amorphous SiO$_{2}$ film surface with an areal OH density of 4.1/nm², tricarbonyl(trimethylenemethane)ruthenium adsorbed on a full inhibitor layer of HCOOH (bound by HCOOH + OH* → CHO2* + H2O; 4.1 per nm²), less one molecule per cell,, at a gas pressure of 10 Pa, in a 1.45 nm² simulation cell by transition-state theory on optB88-vdW//r2SCAN+rVV10 (remark: not checked against measurements; one patch of a glass that a learned potential made; the slab has a lower form; with estimated vibrations) -> lg θ$_{eq}$ for molecular adsorption at 250 °C, with no reactions considered -7.4